compound; symmetry; case; functional; remark; result
TlIn2P3; P3m1; [1-100] axis strained uniaxially by +3%; r²SCAN; doubtful: the gap is so narrow that the bands may be crossed or inverted; theoretical lowest direct band-gap energy E_dir 0.127 eV
B2NP; Pmm2; at 1.5 GPa; PBE+D3(BJ); doubtful: the gap is so narrow that the bands may be inverted; directionally averaged hole effective mass (harmonic mean) 0.376 m₀
In4SSeTe4; C2/m; at 4 GPa; PBE+D3(BJ); -; cell volume per atom 25.7 Å^3/atom
SnSi4C5; R3m; -; PBEsol; doubtful: it includes the strain energy of another functional's geometry; ΔH_f 0.13 eV per atom
huntite-type LaFe3B4O12; -; +0.75% equibiaxial strain in (0001); PBEsol; not the ground state; total magnetic moment per atom 0.75 μB per atom
WMo3STe7; P3m1; -; LDA; doubtful: it includes the strain energy of another functional's geometry; ΔH_f -0.31 eV per atom
Co6ZrSnGe5; P-6m2; -; PET-OMat-S (machine-learned potential); -; "arithmetic mean of the Voigt and Reuss shear moduli 83.83 GPa; Hill Young's modulus E_H 214.5 GPa; c11 267.3 GPa; c12 95.21 GPa; c13 88.49 GPa; c33 398.3 GPa"
Li2TaNbO6; R3; at 6 GPa; PBEsol; -; relative change in volume ΔV/V_0 -4.302 %